LiCrUSe4 (lithium chromium uranium selenide) (Imma) | DFT-r2SCAN | volume: 25 Å³ per atom
Hf3TiRu4 (Pmmm) | DFT-r2SCAN | volume: 16 Å³ per atom
Ba4Co2NbMoO12 (Cmmm) | r²SCAN+U | volume: 13 Å³ per atom
Br6SeTl2 (P2_1/c) | r²SCAN+rVV10 | volume: 30 Å³ per atom
GeNSc2 (P6_3/mmc) | DFT-r2SCAN | volume: 15 Å³ per atom
Nb2RuZn3 intermetallic (P6_3/mmc) | DFT-r2SCAN | volume: 15 Å³ per atom
C12H8N2O9P2VZn2 (P-1) | r²SCAN+rVV10 | volume: 11 Å³ per atom
CrFeAs4 (chromium iron arsenide) (P2/m) | DFT-r2SCAN | volume: 16 Å³ per atom
Cu5PuBr12 (copper plutonium bromide) (C2/m) | r²SCAN+rVV10 | volume: 26 Å³ per atom
La3Pd4Si4 (lanthanum palladium silicide) (Immm) | DFT-r2SCAN | volume: 21 Å³ per atom
Ni7AlSi2 (nickel aluminum silicide) (I4/mmm) | DFT-r2SCAN | volume: 12 Å³ per atom
NaCd2MnBr8 (sodium cadmium manganese bromide) (P2/m) | r²SCAN+U+rVV10 | volume: 28 Å³ per atom